DFT results

- amorphous SiO2 with 4.1 OH per 100 Å² of surface, reaction O-H* + HfI4 → O-HfI3* + HI at a full inhibitor layer of acetic acid (bound by AcOH + OH* → C2H3O2* + H2O; 3.4 per nm²), less one molecule per cell,, 1.45 nm² surface unit cell: HSE06-D3(BJ)//r2SCAN+rVV10 (remark: not checked against measurements; one patch of a glass that a learned potential made; the separated products may be too high; the slab has a lower form) reaction energy from the separated reactants to the separated products -1.07 eV
- diamond cubic Si [Fd-3m], Ge on Si's site next to interstitial Cr, charge +1, spin 5/2, about C2v symmetry, nucleus: Si with 3 Si at 2.33 to 2.41 Å, 1 Ge at 2.46 Å and 1 Cr at 2.49 Å, 2.49 Å from the atom with the most spin, mean of 2 alike: HSE06 (remark: the isotropic part lacks core polarization) smallest-magnitude principal value of the ²⁹Si hyperfine tensor 7.52 MHz, ²⁹Si principal hyperfine coupling constant (intermediate in magnitude) 7.66 MHz, largest-magnitude principal component of A(²⁹Si) 9.61 MHz
- C15 CaPt2: r2SCAN unit-cell edge length a 7.652 angstrom; vs expt.: a = 7.614 Å (MgCu2 type)
- the asymmetric 78.6° tilt grain boundary about [110], (0 0 1)/(-7 7 2) in bcc Mo: r2SCAN distance from the center of the largest interstitial hole to the nearest nucleus 2.21 angstrom